Computed values

[r2SCAN meta-GGA] CdCa₃O₄(210) slab in Pm3̄m: E_surf = 1.24 J/m²
[DFT-LDA] Th2Si3S in Cmcm: K_0 = 115 GPa